First-principles data

Sn8Si7C (space group P1) by GGA-PBEsol => density of states within about 0.4 eV of the Fermi energy 0.187 states/eV per atom
FePt3 (space group P4/mmm), Ta substituting for Fe, 1 in 8 by TASK => density of states within about 0.4 eV of the Fermi energy 0.606 states/eV per atom, near-EF spin polarization -3.93 %, total spin magnetic moment of the cell 5.234 μ_B, largest on-site spin moment 3.719 μ_B
Hf4GeSi (space group P4/mcc) by GGA-PBEsol (remark: doubtful) => density of states within about 0.4 eV of the Fermi energy 0.437 states/eV per atom
NbFeRh6 (space group P4/mmm), Ni_Fe center, 1 in 4 by GGA-PBEsol => density of states within about 0.4 eV of the Fermi energy 0.963 states/eV per atom, near-EF spin polarization 5.33 %, total spin magnetic moment of the cell 10.95 μ_B, largest on-site spin moment 3.026 μ_B